Simulation summary

## ZrMo2O8 in C2/c
GW (G0W0@r²SCAN) results
calculated smallest direct gap: 4.703 eV

## CsRb₂Ir₃S₆ in Cm, no. 8, -2% (001) biaxial strain
DFT (PBEsol) results
calculated band gap: 1.21 eV

## BaN₆ in Fddd, no. 70
DFT (PBEsol) results
remark: without LO-TO splitting
highest zone-center phonon frequency: 2151 cm⁻¹

## NaLuPo2 in R-3m
MS0 results
volume: 32.4 Å³ per atom

## GeSi3 in P-6m2
DFT-LDA results
volume: 20.0 Å³ per atom

## Sc₂RhNi in P4/mmm, no. 123
DFT (PBEsol) results
lattice constant a: 3.149 Å
lattice constant c: 6.341 Å
density: 6.643 g/cm³
mean distance to the nearest neighbour: 2.725 Å

## VMoS4 in Pm
r²SCAN+D3(BJ) results
lowest optical phonon at the zone centre (negative if imaginary): 170.6 cm⁻¹

## CdHgZnTe₃ in Cm, no. 8
r2SCAN meta-GGA results
volume: 32.9 Å³ per atom